{"compound": "Co3MnNa3O8", "space_group": "R-3m", "method": "r2SCAN+U", "atomic volume [Å³/atom]": 10}
{"compound": "La3SrTe4", "space_group": "Cmmm", "method": "r2SCAN+rVV10", "atomic volume [Å³/atom]": 34}
{"compound": "Au4Rb3", "space_group": "Cmcm", "method": "DFT-PBEsol", "atomic volume [Å³/atom]": 30}
{"compound": "ordered InAs0.5P0.5", "space_group": "P-4m2", "method": "r2SCAN+rVV10", "atomic volume [Å³/atom]": 27}